Calculated properties

According to rev-vdW-DF2, the reaction Ir(CH2CHCHCH2)(Cp)* → Ir(CH2CHCCH2)(Cp)* + H* on Ir(211) (remark: the barrier may be too low, as DFT didn't follow the whole path; DFT didn't follow the whole path) has a ν$_{imag}$ of the transition state (magnitude, slab frozen) of 666 1/cm, a net QTAIM charge on the adsorbate in the transition state of -0.24 e and a ZPE(TS) − ZPE(reactant state) of -0.13 eV.